Simulation summary

Task: estimate the GGA-PBEsol result for zinc sulfide (ZnS) in #194.
Answer: absorption edge at α = 10 μm⁻¹ 3.002 eV, reflectance at 589 nm 20.57 %, refractive index at a wavelength of 589 nm 2.660, 589 nm extinction coefficient 0.036, refractive index at a wavelength of 193 nm 2.181 and 193 nm extinction coefficient 1.900
Experiment gives ZnS (phase not stated) a refractive index of 2.356 (Ag-activated).

Task: estimate the r²SCAN+D3(BJ) result for CaO3Sb in #148 (in the unit cell of CaBiO3).
Answer: absorption edge at α = 10 μm⁻¹ 2.287 eV, reflectance at 589 nm 23.54 %, refractive index at a wavelength of 589 nm 2.882, 589 nm extinction coefficient 0.074, refractive index at a wavelength of 193 nm 1.863 and 193 nm extinction coefficient 1.278

Task: estimate the r²SCAN result for Al3InN4 in #221.
Answer: absorption edge at α = 10 μm⁻¹ 4.988 eV, reflectance at 589 nm 16.51 %, refractive index at a wavelength of 589 nm 2.369, 589 nm extinction coefficient 0.000, refractive index at a wavelength of 193 nm 3.215 and 193 nm extinction coefficient 0.525

Q: What does rev-vdW-DF2 give for selenium dioxide (SeO2) in #26 ((010) plane strained biaxially by -2%) (remark: doubtful: it relaxed to a cell whose proportions differ from the given one's by over 8%)?
A: The absorption edge at α = 10 μm⁻¹ is 3.837 eV, the reflectance at 589 nm is 16.88 %, the refractive index at a wavelength of 589 nm is 2.395, the 589 nm extinction coefficient is 0.000, the refractive index at a wavelength of 193 nm is 1.791 and the 193 nm extinction coefficient is 1.607.
When unstrained SeO2 (P42/mbc) is measured, the refractive index is 1.76 (at 589 nm).

Task: estimate the evGW0@r²SCAN result for Ag4C4N4STe3 in #6 ((001) plane strained biaxially by +1.5%).
Answer: absorption edge at α = 10 μm⁻¹ 3.787 eV, reflectance at 589 nm 13.03 %, refractive index at a wavelength of 589 nm 2.130, refractive index at a wavelength of 193 nm 1.971 and 193 nm extinction coefficient 1.547

Task: estimate the r²SCAN result for SnTiCl6 in Fm-3m.
Answer: absorption edge at α = 10 μm⁻¹ 2.550 eV, reflectance at 589 nm 20.49 %, refractive index at a wavelength of 589 nm 2.652, 589 nm extinction coefficient 0.068, refractive index at a wavelength of 193 nm 1.108 and 193 nm extinction coefficient 0.827

Q: What does GW (G0W0@HSE06) give for BaSn2O3 in C2/c (at 2 GPa)?
A: The absorption edge at α = 10 μm⁻¹ is 2.932 eV, the reflectance at 589 nm is 17.35 %, the refractive index at a wavelength of 589 nm is 2.428, the 589 nm extinction coefficient is 0.000, the refractive index at a wavelength of 193 nm is 1.909 and the 193 nm extinction coefficient is 1.020.

Task: estimate the HSE result for AgCs2F6Sb in #225 (in the unit cell of Cs2KSbF6).
Answer: absorption edge at α = 10 μm⁻¹ 4.163 eV, reflectance at 589 nm 5.751 %, refractive index at a wavelength of 589 nm 1.631, 589 nm extinction coefficient 0.000, refractive index at a wavelength of 193 nm 1.006 and 193 nm extinction coefficient 0.390

Q: What does r²SCAN give for red lead (Pb3O4) in #55?
A: The absorption edge at α = 10 μm⁻¹ is 2.728 eV, the reflectance at 589 nm is 22.98 %, the refractive index at a wavelength of 589 nm is 2.835, the 589 nm extinction coefficient is 0.122, the refractive index at a wavelength of 193 nm is 2.028 and the 193 nm extinction coefficient is 1.694.
Experiment gives Pb3O4 (phase not stated) a refractive index of 2.42 (powder, at 589 nm, pigment).

Q: What does TASK give for In2Al6Sb5As3 in P3m1?
A: The absorption edge at α = 10 μm⁻¹ is 3.030 eV, the reflectance at 589 nm is 27.39 %, the refractive index at a wavelength of 589 nm is 3.193, the 589 nm extinction coefficient is 0.081, the refractive index at a wavelength of 193 nm is 1.396 and the 193 nm extinction coefficient is 2.630.

Task: estimate the HSE result for AlInLi2SSe3 in #1.
Answer: absorption edge at α = 10 μm⁻¹ 4.101 eV, reflectance at 589 nm 15.20 %, refractive index at a wavelength of 589 nm 2.278, 589 nm extinction coefficient 0.000, refractive index at a wavelength of 193 nm 2.728 and 193 nm extinction coefficient 1.331

Q: What does DD-RSH-CAM give for Al6GaN8Sc in #156?
A: The absorption edge at α = 10 μm⁻¹ is 5.860 eV, the reflectance at 589 nm is 11.70 %, the refractive index at a wavelength of 589 nm is 2.040, the 589 nm extinction coefficient is 0.000, the refractive index at a wavelength of 193 nm is 2.479 and the 193 nm extinction coefficient is 0.363.

Task: estimate the evGW0@r²SCAN result for MoO12W3 in #107 (under uniaxial strain of -1.2% in the [100] direction).
Answer: absorption edge at α = 10 μm⁻¹ 2.473 eV, reflectance at 589 nm 21.69 %, refractive index at a wavelength of 589 nm 2.743, refractive index at a wavelength of 193 nm 1.292 and 193 nm extinction coefficient 1.563

Task: estimate the evGW@r²SCAN result for O12Sc6Te in #148 (under an applied pressure of 12 GPa).
Answer: absorption edge at α = 10 μm⁻¹ 7.814 eV, reflectance at 589 nm 9.908 %, refractive index at a wavelength of 589 nm 1.919, 589 nm extinction coefficient 0.000, refractive index at a wavelength of 193 nm 2.213 and 193 nm extinction coefficient 0.000

Task: estimate the evGW0@r²SCAN result for B2LiNaP4Rb4 in #8 (in the unit cell of K4NaLiB2P4).
Answer: absorption edge at α = 10 μm⁻¹ 3.852 eV, reflectance at 589 nm 14.22 %, refractive index at a wavelength of 589 nm 2.211, 589 nm extinction coefficient 0.000, refractive index at a wavelength of 193 nm 1.984 and 193 nm extinction coefficient 1.007

Task: estimate the HSE result for BeMgS4Zn2 in #121.
Answer: absorption edge at α = 10 μm⁻¹ 5.136 eV, reflectance at 589 nm 14.93 %, refractive index at a wavelength of 589 nm 2.259, 589 nm extinction coefficient 0.000, refractive index at a wavelength of 193 nm 3.285 and 193 nm extinction coefficient 0.989

Task: estimate the DFT-LDA result for O8PbSn3 in #6 ((001) plane strained biaxially by +2%).
Answer: absorption edge at α = 10 μm⁻¹ 2.162 eV, reflectance at 589 nm 20.26 %, refractive index at a wavelength of 589 nm 2.547, 589 nm extinction coefficient 0.442, refractive index at a wavelength of 193 nm 2.198 and 193 nm extinction coefficient 0.545

Task: estimate the HSE result for Ag2GeSTe2 in Cmc21 (-0.8% uniaxial strain along [100]).
Answer: absorption edge at α = 10 μm⁻¹ 1.341 eV, reflectance at 589 nm 30.32 %, refractive index at a wavelength of 589 nm 3.096, 589 nm extinction coefficient 0.998, refractive index at a wavelength of 193 nm 1.858 and 193 nm extinction coefficient 1.843

Q: What does GW (G0W0@HSE06) give for Al3B3N3P2Sb in #157 ((0001) plane strained biaxially by +0.75%)?
A: The absorption edge at α = 10 μm⁻¹ is 3.681 eV, the reflectance at 589 nm is 22.68 %, the refractive index at a wavelength of 589 nm is 2.818, the 589 nm extinction coefficient is 0.032, the refractive index at a wavelength of 193 nm is 2.629 and the 193 nm extinction coefficient is 1.744.

Task: estimate the GGA-PBEsol result for magnesium oxide (MgO) in #156.
Answer: absorption edge at α = 10 μm⁻¹ 4.268 eV, reflectance at 589 nm 8.186 %, refractive index at a wavelength of 589 nm 1.802, 589 nm extinction coefficient 0.000, refractive index at a wavelength of 193 nm 2.009 and 193 nm extinction coefficient 0.399
Experimentally, MgO (Fm-3m) has a refractive index of 1.74 (mean index).

Q: What does rev-vdW-DF2 give for HfI2O in #160 (under an applied pressure of 1.5 GPa)?
A: The absorption edge at α = 10 μm⁻¹ is 2.552 eV, the reflectance at 589 nm is 29.01 %, the refractive index at a wavelength of 589 nm is 3.328, the 589 nm extinction coefficient is 0.140, the refractive index at a wavelength of 193 nm is 2.000 and the 193 nm extinction coefficient is 1.527.

Q: What does LC-ωPBE give for AuRhGeS4 in Imma?
A: The absorption edge at α = 10 μm⁻¹ is 5.753 eV, the reflectance at 589 nm is 20.39 %, the refractive index at a wavelength of 589 nm is 2.647, the 589 nm extinction coefficient is 0.000, the refractive index at a wavelength of 193 nm is 4.022 and the 193 nm extinction coefficient is 1.056.

Task: estimate the GGA-PBEsol result for BiCsSr in #129 (under an applied pressure of 3 GPa).
Answer: absorption edge at α = 10 μm⁻¹ 1.817 eV, reflectance at 589 nm 36.56 %, refractive index at a wavelength of 589 nm 3.871, 589 nm extinction coefficient 0.826, refractive index at a wavelength of 193 nm 0.921 and 193 nm extinction coefficient 1.243

Q: What does HSE give for CsCl-type strontium telluride in #221 (under an applied pressure of 2 GPa)?
A: The absorption edge at α = 10 μm⁻¹ is 2.530 eV, the reflectance at 589 nm is 24.75 %, the refractive index at a wavelength of 589 nm is 2.980, the 589 nm extinction coefficient is 0.024, the refractive index at a wavelength of 193 nm is 1.584 and the 193 nm extinction coefficient is 2.113.
Experiment gives SrTe (Fm-3m) at ambient pressure a refractive index of 2.408 (at 589 nm).